DFT results

Q: What does DFT-LDA give for the tungsten vanadium sulfide W₃VS₈ in No. 187 (biaxial ε∥ = -0.75%, (0001) plane) (remark: doubtful: the run may have ended in a false, metastable or unconverged electronic or spin state)?
A: The net spin moment is 0.01 μB/atom.